[OFR2] triclinic ordered MoSe1.5Te0.5 (space group P-1) (remark: doubtful: it includes the strain energy of another functional's geometry): E_f = -0.55 eV atom⁻¹
[AM05] monoclinic Ba3ZnHgP4 (space group Cm): E_f = -0.79 eV atom⁻¹
[rSCAN] monoclinic MgV2O6 (space group C2/m): E_f = -2.70 eV atom⁻¹ [experimental value: formation enthalpy = -2200.5 kJ/mol (298 K)]
[rev-vdW-DF2] trigonal WMo2O8 (space group P-3m1), isolated sheet, number of layers: 1: E_f = -2.02 eV atom⁻¹
[TPSS] tetragonal Na5HCl4 (space group I4/mmm) (remark: doubtful: it includes the strain energy of another functional's geometry): E_f = -1.51 eV atom⁻¹
[DFT (PBEsol)] orthorhombic CsRb3Ni2Bi4 (space group Amm2): E_f = -0.22 eV atom⁻¹
[PET-OMat-S (machine-learned potential)] Y4SeS2 (space group R-3m): E_f = -1.67 eV atom⁻¹
[MACE-MPA-0+D3(BJ) (machine-learned potential)] monoclinic HfSnPtS2Se4 (space group Cm): E_f = -0.74 eV atom⁻¹